Calculated properties

Task: estimate the r²SCAN result for La2TiPt4Ge3 (space group P-4m2, no. 115).
Answer: magnetic moment per atom 0.00 μ_B/atom

Task: estimate the r²SCAN result for NaHF2 (space group Pnnm, no. 58).
Answer: bulk modulus K 37 GPa